Relaxed structures from a DFT study of the aqueous equilibrium [Ge(OH)5]⁻ + C6H6O3 ⇌ [Ge(C6H5O3)(OH)4]⁻ + H2O; ligand, in any protonation state: maltolate

They can include metastable forms and fragments. Learned potentials proposed many of the starting structures.

A dissolved species (6 C, 1 Ge, 9 H and 7 O atoms, charge -1, singlet), relaxed in B3LYP-D4 in a continuum of water:
23
pbc="F F F"
Ge 0.335 2.079 0.91
C -1.168 -1.827 1.279
C -0.59 -1.573 -0.068
O -0.23 -2.714 -0.713
C 0.306 -2.68 -1.938
C 0.522 -1.516 -2.599
C 0.181 -0.257 -1.987
O 0.375 0.852 -2.554
C -0.415 -0.338 -0.653
O -0.814 0.779 -0.045
H -0.392 -2.205 1.965
H -1.96 -2.59 1.217
H -1.584 -0.903 1.696
H 0.537 -3.675 -2.319
H 0.962 -1.532 -3.598
O 0.976 2.719 -0.648
O 1.178 0.661 1.68
O 1.32 3.375 1.828
O -1.224 2.685 1.624
H 1.043 3.42 2.755
H 0.69 2.128 -1.386
H -1.947 2.113 1.321
H 1.9 0.998 2.233

A dissolved species (6 C, 1 Ge, 11 H and 8 O atoms, charge -1, singlet), relaxed in B3LYP-D4 in a continuum of water:
26
pbc="F F F"
Ge -0.67 1.782 0.612
C -1.3 -1.122 -2.237
C -0.243 -1.534 -1.276
O -0.066 -2.88 -1.222
C 0.844 -3.429 -0.41
C 1.639 -2.68 0.393
C 1.516 -1.246 0.404
O 2.235 -0.514 1.141
C 0.509 -0.686 -0.492
O 0.369 0.637 -0.578
H -1.263 -1.755 -3.136
H -2.3 -1.234 -1.784
H -1.171 -0.071 -2.52
H 0.862 -4.517 -0.481
H 2.371 -3.166 1.04
O -1.293 2.972 1.913
O -1.014 0.284 1.659
O 0.09 3.188 -0.351
O 1.28 1.843 1.797
O -2.267 1.685 -0.314
H 0.617 2.813 -1.072
H -1.452 0.599 2.464
H 1.718 0.978 1.53
H -0.582 3.17 2.538
H -2.26 2.338 -1.03
H 1.831 2.543 1.412

A dissolved species (6 C, 1 Ge, 9 H and 7 O atoms, charge -1, singlet), relaxed in B3LYP-D4 in a continuum of water:
23
pbc="F F F"
Ge -1.969 -1.006 -0.131
C 0.632 1.377 2.122
C 1.156 1.09 0.761
O 2.506 1.228 0.674
C 3.154 1.012 -0.476
C 2.509 0.648 -1.611
C 1.079 0.471 -1.61
O 0.435 0.122 -2.637
C 0.406 0.723 -0.335
O -0.923 0.641 -0.265
H 0.987 2.361 2.468
H 0.992 0.621 2.839
H -0.464 1.367 2.12
H 4.23 1.164 -0.381
H 3.075 0.481 -2.528
O -0.741 -1.625 1.063
O -3.294 0.11 0.415
O -3.126 -2.476 0.089
O -1.711 -1.376 -1.881
H -1.04 -2.489 1.385
H -1.005 -0.782 -2.238
H -2.789 -3.248 -0.389
H -4.099 -0.415 0.546

A dissolved species (6 C, 1 Ge, 9 H and 7 O atoms, charge -1, singlet), relaxed in B3LYP-D4 in a continuum of water:
23
pbc="F F F"
Ge 1.499 -0.478 -1.565
C -3.042 0.475 0.26
C -1.705 0.492 0.906
O -1.736 0.829 2.222
C -0.633 0.895 2.967
C 0.603 0.628 2.459
C 0.714 0.267 1.088
O 1.808 -0.008 0.495
C -0.501 0.205 0.302
O -0.37 -0.131 -0.97
H -3.699 -0.263 0.749
H -3.526 1.462 0.347
H -2.947 0.217 -0.802
H -0.841 1.18 3.998
H 1.486 0.691 3.096
O 1.735 1.343 -1.912
O 0.917 -0.808 -3.302
O 3.334 -0.691 -1.738
O 1.332 -2.274 -1.013
H 0.872 1.781 -1.892
H 0.725 -1.753 -3.389
H 3.564 -1.608 -1.536
H 0.411 -2.45 -0.771

A dissolved species with 12 outer waters (6 C, 1 Ge, 33 H and 19 O atoms, charge -1, singlet), relaxed in B3LYP-D4 in a continuum of water:
59
pbc="F F F"
Ge 0.988 -0.988 0.056
C -3.55 -0.643 1.96
C -2.222 -0.278 2.515
O -2.267 0.342 3.719
C -1.168 0.743 4.358
C 0.082 0.564 3.844
C 0.202 -0.074 2.583
O 1.303 -0.281 1.964
C -1.001 -0.517 1.929
O -0.84 -1.132 0.766
H -3.953 -1.536 2.468
H -4.263 0.183 2.106
H -3.46 -0.865 0.889
H -1.392 1.223 5.312
H 0.96 0.911 4.389
O 0.562 0.8 -0.386
O 0.387 -1.574 -1.618
O 2.78 -0.646 -0.333
O 1.415 -2.71 0.67
H 1.028 1.054 -1.196
H 0.705 -2.47 -1.802
H 3.328 -1.451 -0.267
H 0.637 -3.286 0.69
O 1.237 2.803 1.296
H 0.92 2.081 0.69
H 1.11 3.622 0.795
O 3.772 1.673 0.797
H 2.947 2.131 1.071
H 3.452 0.809 0.435
O 3.315 0.632 -2.712
H 3.649 1.506 -2.41
H 3.134 0.142 -1.871
O -1.996 -3.668 0.694
H -2.709 -3.553 0.028
H -1.583 -2.779 0.734
O 0.75 0.271 -3.648
H 0.549 -0.421 -2.974
H 1.677 0.524 -3.422
O -3.892 -3.064 -1.288
H -4.675 -2.649 -0.896
H -3.342 -2.308 -1.628
O -2.259 -1.115 -2.223
H -2.338 -0.238 -1.785
H -1.327 -1.372 -2.018
O 3.904 -3.35 -0.055
H 4.437 -3.45 0.747
H 2.966 -3.29 0.265
O -1.002 2.353 -3.422
H -0.362 1.6 -3.53
H -1.578 2.306 -4.199
O 4.333 2.971 -1.54
H 4.153 2.563 -0.653
H 3.735 3.732 -1.592
O -1.984 1.405 -0.998
H -1.073 1.131 -0.704
H -1.799 1.858 -1.852
O -2.702 2.975 1.15
H -3.203 2.389 1.736
H -2.477 2.413 0.369

A dissolved species with 12 outer waters (6 C, 1 Ge, 33 H and 19 O atoms, charge -1, singlet), relaxed in B3LYP-D4 in a continuum of water:
59
pbc="F F F"
Ge 0.527 -0.027 0.677
C -0.991 -3.912 0.534
C -0.145 -3.604 -0.648
O 0.353 -4.713 -1.252
C 1.142 -4.624 -2.329
C 1.495 -3.432 -2.871
C 1.033 -2.203 -2.279
O 1.365 -1.067 -2.714
C 0.147 -2.349 -1.128
O -0.391 -1.256 -0.571
H -0.395 -4.436 1.299
H -1.824 -4.574 0.247
H -1.394 -2.99 0.966
H 1.452 -5.602 -2.698
H 2.145 -3.404 -3.746
O 1.343 0.765 -0.723
O 1.319 -1.453 1.448
O 1.287 1.277 1.806
O -1.126 0.42 1.28
H 0.866 1.251 2.685
H 1.29 0.166 -1.512
H -1.867 -0.13 0.917
H 1.922 -1.206 2.19
O 3.065 -3.286 0.359
H 3.796 -3.222 0.991
H 2.403 -2.632 0.687
O 1.458 3.365 -1.61
H 1.378 2.418 -1.346
H 0.651 3.57 -2.135
O -4.826 1.021 -0.821
H -5.352 1.485 -0.152
H -4.143 1.673 -1.111
O 0.865 3.89 1.048
H 1.101 3.859 0.091
H 1.059 2.969 1.353
O -1.686 0.171 -2.496
H -1.011 0.302 -3.179
H -1.215 -0.331 -1.783
O -2.665 2.56 -1.634
H -2.243 1.704 -1.902
H -2.311 2.762 -0.728
O -1.793 3.049 0.901
H -0.907 3.481 0.935
H -1.585 2.104 1.096
O -0.836 4.033 -3.072
H -1.024 4.979 -2.979
H -1.563 3.577 -2.579
O -0.764 1.011 3.94
H -1.119 1.896 4.108
H -1.078 0.783 3.034
O -3.28 -0.966 0.321
H -2.805 -1.402 -0.404
H -3.85 -0.284 -0.11
O 3.935 1.26 2.136
H 4.185 2.036 2.66
H 2.953 1.351 1.981
O 3.216 -1.053 3.435
H 3.595 -0.209 3.087
H 2.845 -0.821 4.299
